When a 2D form of ScTeCl (using the GaTeCl cell parameters) is calculated with r2SCAN, the mean nearest-neighbour distance is 2.445 Å and the thickness d from the bottommost to the topmost atom is 6.484 Å.

When Al3As2Sb (I-4m2) is calculated with LDA, the hole effective mass (harmonic mean over directions) is 0.219 m_0, the isotropic shear modulus μ (Hill approximation) is 38.42 GPa, the Young's modulus E in the Hill approximation is 96.82 GPa, the elastic tensor component C11 is 126.3 GPa and the elastic tensor component C12 is 26.58 GPa.

When magnesium tin nitride (P3m1) (using the MgGeN2 cell parameters) is calculated with PET-OMAD-S (machine-learned potential), the minimum optical phonon frequency ω_min at the Γ point (imaginary modes negative) is 94.59 cm^-1.

When AlTaCSi (R3m) is calculated with PET-OMAD-S (machine-learned potential) (remark: without LO-TO splitting), the ω_max(Γ) is 629 cm^-1.